Relaxed structures from a DFT study of Pb on Zn's site in ZnSe (F-43m)

They can include metastable forms, forms that only their symmetry keeps from distorting, and reference structures, such as a clean host or a free molecule. Many lattices were held, and may come from another functional. Learned potentials proposed many of the starting structures, and made any amorphous part.

A supercell with the defect (1 Pb, 108 Se and 107 Zn atoms, charge +2), relaxed in r2SCAN:
216
Lattice="0 16.9995 0 -16.9995 0 0 0 0 16.9995" pbc="T T T"
Zn -11.299 0 -0.001
Zn -5.701 0 0.003
Zn -8.499 2.84 -0.001
Zn -5.682 5.681 0.003
Zn -0.001 5.7 0
Zn -14.159 8.501 -0.001
Zn -2.841 8.499 0
Zn -11.318 11.318 0.002
Zn -0.001 11.297 0
Zn -8.501 14.159 0
Pb -0.004 16.996 0.007
Zn -2.916 2.918 0.069
Zn -14.084 14.081 0.068
Se -9.909 1.419 1.418
Se -4.271 1.419 1.419
Se -12.734 4.265 1.428
Se -7.085 4.253 1.416
Se -1.419 4.273 1.419
Se -15.581 7.091 1.417
Se -9.913 7.087 1.419
Se -4.254 7.086 1.416
Se -12.746 9.915 1.415
Se -7.088 9.912 1.42
Se -1.419 9.909 1.419
Se -15.583 12.728 1.419
Se -9.915 12.746 1.416
Se -4.268 12.733 1.433
Se -12.728 15.581 1.417
Se -7.091 15.58 1.419
Se -15.463 1.536 1.533
Se -1.541 15.459 1.541
Zn -8.501 -0.001 2.841
Zn -11.31 2.839 2.837
Zn -14.161 5.691 2.837
Zn -8.499 5.673 2.837
Zn -11.326 8.5 2.837
Zn -5.675 8.498 2.838
Zn 0 8.499 2.841
Zn -8.502 11.326 2.838
Zn -2.84 11.308 2.838
Zn -5.692 14.161 2.84
Zn -2.923 0.068 2.921
Zn -5.689 2.852 2.853
Zn -0.069 2.919 2.919
Zn -2.853 5.689 2.854
Zn -14.148 11.311 2.852
Zn -16.931 14.077 2.923
Zn -11.312 14.147 2.852
Zn -14.079 16.929 2.919
Se -12.734 1.432 4.264
Se -7.086 1.416 4.253
Se -1.419 1.418 4.271
Se -15.569 4.266 4.264
Se -9.913 4.253 4.252
Se -4.253 4.253 4.254
Se -12.746 7.087 4.252
Se -7.084 7.083 4.252
Se -1.416 7.086 4.254
Se -15.583 9.914 4.253
Se -9.916 9.916 4.252
Se -4.255 9.912 4.254
Se -12.748 12.748 4.252
Se -7.088 12.745 4.254
Se -1.434 12.732 4.267
Se -15.582 15.581 4.271
Se -9.915 15.583 4.253
Se -4.267 15.567 4.267
Zn -5.685 0.004 5.684
Zn -0.002 0 5.7
Zn -14.162 2.839 5.689
Zn -8.5 2.838 5.673
Zn -2.852 2.852 5.69
Zn -11.33 5.669 5.668
Zn -5.673 5.671 5.673
Zn -0.003 5.683 5.683
Zn -14.161 8.5 5.673
Zn -8.501 8.499 5.672
Zn -2.839 8.498 5.674
Zn -16.996 11.315 5.684
Zn -11.329 11.328 5.671
Zn -5.671 11.329 5.67
Zn -14.149 14.147 5.689
Zn -8.501 14.161 5.674
Zn -2.84 14.16 5.692
Zn -11.318 16.996 5.682
Se -15.582 1.419 7.089
Se -9.913 1.42 7.085
Se -4.254 1.416 7.086
Se -12.746 4.254 7.085
Se -7.084 4.251 7.084
Se -1.416 4.254 7.085
Se -15.579 7.087 7.086
Se -9.916 7.084 7.083
Se -4.253 7.083 7.084
Se -12.747 9.916 7.084
Se -7.085 9.915 7.084
Se -1.422 9.911 7.088
Se -15.584 12.746 7.086
Se -9.917 12.747 7.084
Se -4.255 12.745 7.088
Se -12.747 15.584 7.085
Se -7.088 15.578 7.088
Se -1.42 15.581 7.09
Zn -14.159 0.001 8.498
Zn -8.5 0.002 8.5
Zn -2.841 0 8.5
Zn -11.325 2.839 8.499
Zn -5.674 2.838 8.5
Zn 0.001 2.841 8.499
Zn -14.16 5.674 8.499
Zn -8.5 5.672 8.5
Zn -2.838 5.673 8.5
Zn -11.327 8.5 8.5
Zn -5.673 8.499 8.5
Zn 0.001 8.499 8.5
Zn -14.161 11.326 8.5
Zn -8.501 11.328 8.5
Zn -2.839 11.325 8.501
Zn -11.327 14.162 8.499
Zn -5.674 14.161 8.502
Zn -0.001 14.158 8.5
Se -12.745 1.417 9.912
Se -7.086 1.42 9.913
Se -1.418 1.419 9.908
Se -15.582 4.255 9.913
Se -9.915 4.252 9.915
Se -4.253 4.253 9.914
Se -12.747 7.084 9.915
Se -7.084 7.083 9.916
Se -1.42 7.086 9.913
Se -15.58 9.913 9.912
Se -9.916 9.916 9.916
Se -4.253 9.915 9.916
Se -12.747 12.747 9.913
Se -7.084 12.747 9.917
Se -1.417 12.745 9.914
Se -15.58 15.581 9.907
Se -9.913 15.58 9.912
Se -4.253 15.583 9.914
Zn -11.316 0.005 11.316
Zn 0.001 0.001 11.296
Zn -8.499 2.839 11.325
Zn -2.837 2.839 11.31
Zn -14.145 2.854 11.309
Zn -16.995 5.683 11.317
Zn -11.326 5.673 11.326
Zn -5.669 5.669 11.331
Zn -14.16 8.5 11.325
Zn -8.499 8.5 11.328
Zn -2.839 8.499 11.326
Zn -11.33 11.332 11.33
Zn -5.672 11.327 11.329
Zn -0.004 11.317 11.317
Zn -2.852 14.147 11.311
Zn -14.162 14.162 11.31
Zn -8.499 14.162 11.327
Zn -5.681 16.996 11.318
Se -15.58 1.42 12.725
Se -9.912 1.417 12.745
Se -4.262 1.429 12.735
Se -12.744 4.254 12.745
Se -7.085 4.253 12.747
Se -1.429 4.265 12.735
Se -15.582 7.087 12.745
Se -9.915 7.084 12.747
Se -4.252 7.086 12.747
Se -12.746 9.914 12.746
Se -7.084 9.916 12.748
Se -1.416 9.914 12.746
Se -15.57 12.736 12.734
Se -9.913 12.748 12.746
Se -4.253 12.746 12.747
Se -12.735 15.571 12.734
Se -7.085 15.584 12.746
Se -1.417 15.582 12.726
Zn -14.081 0.073 14.08
Zn -16.926 2.919 14.081
Zn -11.309 2.853 14.146
Zn -14.145 5.69 14.146
Zn -2.852 11.31 14.147
Zn -5.689 14.148 14.148
Zn -0.07 14.082 14.08
Zn -2.918 16.928 14.082
Zn -8.498 0.001 14.159
Zn -5.688 2.837 14.161
Zn -8.499 5.674 14.161
Zn -2.838 5.689 14.162
Zn -11.325 8.501 14.16
Zn -5.673 8.499 14.161
Zn 0 8.5 14.158
Zn -14.161 11.312 14.16
Zn -8.5 11.327 14.161
Zn -11.31 14.163 14.16
Se -1.53 1.535 15.465
Se -15.466 15.469 15.464
Se -12.726 1.42 15.58
Se -7.089 1.419 15.581
Se -15.579 4.274 15.58
Se -9.912 4.254 15.582
Se -4.263 4.264 15.569
Se -12.745 7.088 15.582
Se -7.086 7.086 15.579
Se -1.418 7.091 15.581
Se -15.581 9.91 15.58
Se -9.912 9.914 15.579
Se -4.254 9.914 15.583
Se -12.735 12.737 15.568
Se -7.086 12.746 15.583
Se -1.418 12.727 15.581
Se -9.909 15.582 15.58
Se -4.271 15.58 15.583
Zn -14.081 2.919 16.928
Zn -2.921 14.076 16.931
Zn -11.316 5.683 16.994
Zn -8.5 8.499 16.998
Zn -5.684 11.315 16.995
